First-principles data

We ran DFT-HSE06 on a P-for-O substitution (P_O) in melt-quenched amorphous O-Ta (28.6 at.% Ta, balance O) (average over sites) (remark: this method failed its lab check; a learned potential made the glass) and found that its effective correlation energy U for charge state 0 is -0.39 eV.

When a S-for-O substitution (S_O) in melt-quenched amorphous O-Hf-Si-N (18.2 at.% Hf, 18.2 at.% Si and 18.2 at.% N, balance O) (average over sites) is calculated with DFT-HSE06 (remark: this method failed its lab check in oxides; a learned potential made the glass; only 3 of 6 sites gave a value), the effective correlation energy U for charge state +1 is -0.90 eV.

When a Sb-for-Si substitution (Sb_Si) in melt-quenched amorphous Si₃N₄ (average over sites) is calculated with DFT-HSE06 (remark: this method failed its lab check in oxides; a learned potential made the glass), the effective correlation energy U for charge state 0 is -0.06 eV.

When a Nb-for-Al substitution (Nb_Al) in melt-quenched amorphous O-La-Al (20 at.% La and 20 at.% Al, balance O) (average over sites) is calculated with DFT-HSE06 (remark: this method failed its lab check; a learned potential made the glass), the effective correlation energy U for charge state +1 is 0.64 eV and the effective correlation energy U for charge state 0 is 0.61 eV.

We ran DFT-HSE06 on N on O's site in amorphous Ga2O3 (mean over sites) (remark: this method failed its lab check; a learned potential made the glass) and found that its effective correlation energy U for charge state 0 is 0.07 eV.

We ran DFT-HSE06 on a N vacancy (V_N) in melt-quenched amorphous Al-N (50 at.% N, balance Al) (average over sites) (remark: this method failed its lab check in oxides; a learned potential made the glass; only 3 of 6 sites gave a value) and found that its effective correlation energy U for charge state 0 is 0.05 eV.

We ran DFT-HSE06 on a H-for-O substitution (H_O) in melt-quenched amorphous O-Ge (33.3 at.% Ge, balance O) (average over sites) (remark: this method failed its lab check; a learned potential made the glass) and found that its effective correlation energy U for charge state 0 is 0.09 eV.

When a Cl-for-O substitution (Cl_O) in melt-quenched amorphous O-La-Hf (18.2 at.% La and 18.2 at.% Hf, balance O) (average over sites) is calculated with DFT-HSE06 (remark: this method failed its lab check; a learned potential made the glass; only 1 of 6 sites gave a value), the effective correlation energy U for charge state 0 is -0.22 eV.

When a Ni-for-Al substitution (Ni_Al) in melt-quenched amorphous O-Al-Hf (25 at.% Al and 12.5 at.% Hf, balance O) (average over sites) is calculated with DFT-HSE06 (remark: this method failed its lab check; a learned potential made the glass), the effective correlation energy U for charge state 0 is 0.96 eV and the effective correlation energy U for charge state -1 is 3.06 eV.

We ran DFT-HSE06 on an As-for-Al substitution (As_Al) in melt-quenched amorphous O-Zr-Al (18.2 at.% Zr and 18.2 at.% Al, balance O) (average over sites) (remark: this method failed its lab check; a learned potential made the glass) and found that its effective correlation energy U for charge state +1 is -1.33 eV and its effective correlation energy U for charge state 0 is 2.85 eV.

When H on O's site in amorphous SrTiO3 (mean over sites) is calculated with DFT-HSE06 (remark: this method failed its lab check; a learned potential made the glass; only 1 of 6 sites gave a value), the effective correlation energy U for charge state 0 is 0.46 eV.

When Hf on Y's site in amorphous Y2O3 (mean over sites) is calculated with DFT-HSE06 (remark: this method failed its lab check; a learned potential made the glass; only 3 of 6 sites gave a value), the effective correlation energy U for charge state 0 is 0.02 eV.

We ran DFT-HSE06 on an O vacancy (V_O) in melt-quenched amorphous O-Al (40 at.% Al, balance O) (average over sites) (remark: this method failed its lab check; a learned potential made the glass) and found that its effective correlation energy U for charge state +1 is -1.07 eV, its effective correlation energy U for charge state 0 is 2.31 eV and its effective correlation energy U for charge state -1 is -0.67 eV.

When a Re-for-Ti substitution (Re_Ti) in melt-quenched amorphous O-Ti (33.3 at.% Ti, balance O) (average over sites) is calculated with DFT-HSE06 (remark: this method failed its lab check; a learned potential made the glass), the effective correlation energy U for charge state +2 is 0.57 eV and the effective correlation energy U for charge state +1 is 0.38 eV.

We ran DFT-HSE06 on a H-for-O substitution (H_O) in melt-quenched amorphous O-Al-Si (25 at.% Al and 12.5 at.% Si, balance O) (average over sites) (remark: this method failed its lab check; a learned potential made the glass; HSE06 spreads holes too much in silica; only 3 of 6 sites gave a value) and found that its effective correlation energy U for charge state 0 is -0.56 eV.

When a Se-for-O substitution (Se_O) in melt-quenched amorphous O-In (40 at.% In, balance O) (average over sites) is calculated with DFT-HSE06 (remark: this method failed its lab check; a learned potential made the glass), the effective correlation energy U for charge state +1 is -1.17 eV.

When an interstitial H atom (Hᵢ) in melt-quenched amorphous O-Te (33.3 at.% Te, balance O) (average over sites) is calculated with DFT-HSE06 (remark: this method failed its lab check; a learned potential made the glass), the effective correlation energy U for charge state 0 is -1.09 eV.

When a La vacancy (V_La) in melt-quenched amorphous O-La-Si (18.2 at.% La and 18.2 at.% Si, balance O) (average over sites) is calculated with DFT-HSE06 (remark: this method failed its lab check; a learned potential made the glass), the effective correlation energy U for charge state -2 is -0.87 eV.

When an interstitial C atom (Cᵢ) in melt-quenched amorphous O-Hf-Si (16.7 at.% Hf and 16.7 at.% Si, balance O) (average over sites) is calculated with DFT-HSE06 (remark: this method failed its lab check; a learned potential made the glass), the effective correlation energy U for charge state +2 is 2.94 eV, the effective correlation energy U for charge state +1 is -0.77 eV, the effective correlation energy U for charge state 0 is 0.98 eV, the effective correlation energy U for charge state -1 is 0.11 eV and the effective correlation energy U for charge state -2 is 0.99 eV.

When holes trapped by the film itself in amorphous SnO2 (mean over sites) is calculated with DFT-HSE06 (remark: this method failed its lab check; a learned potential made the glass), the effective correlation energy U for charge state +1 is -0.78 eV.

We ran DFT-HSE06 on a Sb-for-In substitution (Sb_In) in melt-quenched amorphous O-In-Ga-Zn (14.3 at.% In, 14.3 at.% Ga and 14.3 at.% Zn, balance O) (average over sites) (remark: this method failed its lab check; a learned potential made the glass) and found that its effective correlation energy U for charge state +1 is -0.85 eV.

When interstitial Au in amorphous Si2N2O (mean over sites) is calculated with DFT-HSE06 (remark: this method failed its lab check in oxides; a learned potential made the glass; only 2 of 6 sites gave a value), the effective correlation energy U for charge state +1 is 3.02 eV.

When an interstitial Cl atom (Clᵢ) in melt-quenched amorphous O-Hf (33.3 at.% Hf, balance O) (average over sites) is calculated with DFT-HSE06 (remark: this method failed its lab check; a learned potential made the glass), the effective correlation energy U for charge state 0 is -0.91 eV.

When H on O's site in amorphous ZnSnO3 (mean over sites) is calculated with DFT-HSE06 (remark: this method failed its lab check; a learned potential made the glass; only 1 of 6 sites gave a value), the effective correlation energy U for charge state 0 is -0.76 eV.

When a C-for-O substitution (C_O) in melt-quenched amorphous O-Nb (28.6 at.% Nb, balance O) (average over sites) is calculated with DFT-HSE06 (remark: this method failed its lab check; a learned potential made the glass; only 1 of 6 sites gave a value), the effective correlation energy U for charge state 0 is 0.91 eV and the effective correlation energy U for charge state -1 is -0.40 eV.

We ran DFT-HSE06 on a N vacancy (V_N) in melt-quenched amorphous O-Si-N (36.4 at.% Si and 18.2 at.% N, balance O) (average over sites) (remark: this method failed its lab check in oxides; a learned potential made the glass; HSE06 spreads holes too much in silica; only 3 of 6 sites gave a value) and found that its effective correlation energy U for charge state +1 is 3.29 eV.

We ran DFT-HSE06 on a Ni-for-La substitution (Ni_La) in melt-quenched amorphous O-La (40 at.% La, balance O) (average over sites) (remark: this method failed its lab check; a learned potential made the glass) and found that its effective correlation energy U for charge state -1 is 1.91 eV.